DFT results

Crystal; Theory; Remark; Result
H-occupied O vacancy in amorphous In-Zn oxide with In:Zn = 2:1; DFT-r2SCAN; "a learned potential made the glass; not checked against measurements; leaves out levels buried in the valence band; some of its traps are shallow in r2SCAN, and may ionise in a larger cell"; σ of the occupied KS defect level over sites, charge -1 0.26 eV
oxygen vacancy in amorphous In–Ga–Zn–O (In:Ga:Zn = 1:1:2); DFT-HSE06; "a learned potential made the glass; probably too shallow; leaves out levels buried in the valence band; some of its traps are shallow in r2SCAN, and may ionise in a larger cell"; σ of the occupied KS defect level over sites, charge 0 0.34 eV